dissociation of adsorbed cyclo[CH2CH2CH2CH2CH] into cyclo[CH2CH2CH2CHCH]* and H* on Mo(110) was studied in optB88-vdW//rev-vdW-DF2 (remark: not checked against measurements), where its reaction energy (each species adsorbed separately) equals -0.59 eV.
The reaction Si-CH3 + H2 → Si-H + CH4 of one molecule with one Si-CH3 bond in a-SiCN:H with 39 at.% H (modeled as Si36N22C28H54) (single representative site, Si-C length 1.87 Å, attacked Si coordination 1 H + 3 C, leaving C coordination 3 H + 1 Si, angles at C of 105, 113 and 114 deg to the bond) was studied in r²SCAN on r²SCAN+rVV10 geometries (remark: the same calculation in r2SCAN+rVV10 missed its lab check on reaction energies; the glass is a bond-switching model), where its reaction energy (from the free gas and the empty glass, with the by-product removed to the gas, negative if favourable) equals -0.40 eV.
Within HSE06-D3(BJ)//r²SCAN+rVV10, the reaction FC6H4NH2 → FC6H4NH2* (which only swaps a proton with the surface) on a-HfO2 slab with 6.7 surface OH per nm² (surface cell area 1.19 nm²) (remark: not checked against measurements; one patch of a glass that a learned potential made; other bonds change too; the step only swaps a proton, and leaves the molecule whole) is found to have a reaction energy (from the separated reactants to the adsorbed products) of -1.52 eV.
The reaction [C2H3O2]* + TiCl4 → Cl* + [C2H3O2]TiCl3* at a full inhibitor layer of acetic acid (bound by AcOH → C2H3O2* + ½ H2; 7.6 per nm²), less one molecule per cell, on clean Ru(0001) surface (surface cell area 1.57 nm²) was studied in optB88-vdW//r²SCAN+rVV10 (remark: not checked against measurements), where its reaction energy (from the separated reactants to the adsorbed products) equals -1.49 eV.
*C2H4 → *CH2CH + *H on CH3C*-precovered Ir(111), 3.9 CH3C* nm⁻² (supercell area of 1.03 nm²) was studied in RPBE//rev-vdW-DF2 (remark: not checked against measurements), where its reaction energy (each species adsorbed separately) equals -0.02 eV.
The reaction O-H* + HfCl4 → O-HfCl3* + HCl at a full inhibitor layer of butylphosphonic acid (bound by BuPO3H2 + OH* → PC4H10O3* + H2O; 3.4 per nm²) on a-TiO2 slab with 4.1 surface OH per nm² (surface cell area 1.46 nm²) was studied in optB88-vdW//r²SCAN+rVV10 (remark: not checked against measurements; a surface atom is drawn up, over an unknown barrier; one patch of a glass that a learned potential made; other bonds change too), where its reaction energy (from the separated reactants to the separated products) equals 0.86 eV.
Within PBE0-D3(BJ) on r²SCAN+rVV10 geometries, the reaction P-O + HCl → P-Cl + H-O of one molecule with one P-O bond in phosphosilicate glass (PSG) with P:Si = 1:8 (Si32P4O74 model) (attack on P with 4 O ligands, at one bond of length 1.58 Å selected for a low TS, leaving O attached to 1 P and 1 Si at 137° relative to the bond) (remark: the same calculation in r2SCAN+rVV10 missed its lab check on reaction energies; the glass is a bond-switching model) is found to have a reaction energy (from the free gas and the empty glass, negative if favourable) of -0.03 eV.
SiH3N(CH3)2(ads) → SiH2N(CH3)2(ads) + H(ads) on the W(110) surface was studied in rev-vdW-DF2 (remark: not checked against measurements), where its reaction energy (each species adsorbed separately) equals -0.25 eV.
Within RPBE//rev-vdW-DF2, the reaction CH3NCH* → CH3N* + CH* on Si-terminated ZrSi2(021) (axes c < a < b) (remark: not checked against measurements) is found to have a reaction energy (each species adsorbed separately) of -0.81 eV.
Within RPBE//rev-vdW-DF2, dissociation of adsorbed cyclo[CCCH2CHCCCHCH] into cyclo[CCCHCHCCCHCH]* and H* on Al/Ir-terminated IrAl(110) (remark: not checked against measurements) is found to have a reaction energy (each species adsorbed separately) of -0.04 eV.
the reaction Ti(CH3CH(CH3)O)(NH2)* + H* → Ti(NH2)* + CH3CH(CH3)OH* on N/Ti-terminated TiN(100) was studied in r²SCAN+rVV10//rev-vdW-DF2 (remark: this method puts whole depositions too far uphill), where its reaction energy (each species adsorbed separately) equals 2.19 eV.
Within rev-vdW-DF2//r²SCAN+rVV10, the reaction MeSO3H → O3SMe* + H* (by O-H scission, opening one of the surface's Si-O bonds; MeSO3H = methanesulfonic acid) on a-SiO2 slab with 4.1 surface OH per nm² (surface cell area 1.45 nm²) (remark: not checked against measurements; one patch of a glass that a learned potential made; the slab has a lower form) is found to have a reaction energy (from the separated reactants to the adsorbed products) of -1.08 eV.